DFT results

With ωB97M-V//ωB97X-D3(BJ), we obtain for gaseous Cu(PMe3) (name: (trimethylphosphine)copper) a copper 4s content of the orbital containing the added electron in the fragmented negative ion of 97 % and a r.m.s. radius of the captured electron's orbital in the anion after dissociation of 2.2 Å.
With ωB97M-V//ωB97X-D3(BJ), we obtain for gaseous Cu(PH3) (name: (phosphine)copper) a copper 4s content of the orbital containing the added electron in the fragmented negative ion of 97 % and a r.m.s. radius of the captured electron's orbital in the anion after dissociation of 2.3 Å.